Calculated properties

| compound | symmetry | case | method | remark | result |
|---|---|---|---|---|---|
| adsorbate-free α-Al2O3(1-102) | - | etch step *OH + *OH → *O + H2O(g) (H2O forming from OH and a neighbouring OH; once the site has reacted with 2 HBr), 1.22 nm² cell | r²SCAN+rVV10 | not checked against measurements; the initial surface may have a lower form | reaction energy (to the separated products) 3.02 eV; reaction energy (to the adsorbed products, before desorption) 1.43 eV |
| monoclinic ZrO2 | #14 | Ir(Zr), charge +1, spin 1, about C1 symmetry, nucleus: Zr with 7 O at 2.04 to 2.39 Å, 3.37 Å from the atom with the most spin | DD-PBE0 on HSE06 geometries | hardly checked against measurements for such a metal; the ground state is unsure; the isotropic part lacks core polarization | axial ⁹¹Zr hyperfine coupling b (A∥ = a + 2b) -1.07 MHz |